Hf<sub>2</sub>ZrAg (space group P4/mmm) by HISS => calculated E<sub>g</sub> 0.00 eV
GaAlBiSb (space group Cc) by SOGGA => calculated E<sub>g</sub> 0.00 eV
InAl<sub>2</sub>P<sub>3</sub> (space group I-4m2) by r2SCAN meta-GGA => volume 22.1 Å³/atom
GePb<sub>5</sub>C<sub>2</sub> (space group P3m1) by r2SCAN meta-GGA => E<sub>f</sub> 0.75 eV/atom
TiAgAl (space group P6<sub>3</sub>/mmc) by DFT-LDA (remark: doubtful: it includes the strain energy of another functional's geometry) => E<sub>f</sub> -0.21 eV/atom
CaMg<sub>5</sub>Se<sub>6</sub> (space group C2/m) by SevenNet-l3i5+D3(BJ) (machine-learned potential) => volume 20.9 Å³/atom
NaSbSe<sub>3</sub> (space group C2/m), on the lattice of NaPSe3 by HSE06 hybrid DFT => calculated direct band gap 1.443 eV
ordered ZrTa<sub>2.5</sub>Nb<sub>0.5</sub>O<sub>6</sub> (space group P1) by r²SCAN+D3(BJ)-ATM (remark: doubtful: it includes the strain energy of another functional's geometry) => E<sub>f</sub> -2.87 eV/atom
Y<sub>10</sub>CuAu (space group I4/mmm), on the lattice of La10CuAu by r2SCAN meta-GGA => electronic DOS in a window of about ±0.4 eV centered on the Fermi energy 1.546 states/eV per atom
C<sub>2</sub>HgN<sub>2</sub>S<sub>2</sub> (space group C2/m) by rVV10 => lowest zone-centre optic mode frequency (negative when imaginary) 34.99 cm^-1
ordered NbS<sub>1.25</sub>Se<sub>0.75</sub> (space group P3m1) by GFN1-xTB (tight binding) (remark: without LO-TO splitting) => top zone-centre optical mode 355 cm^-1
L11 PtPd by rev-vdW-DF2 => electronic DOS in a window of about ±0.2 eV centered on the Fermi energy 1.947 states/eV per atom, average Fermi velocity 3.394 10⁵ m/s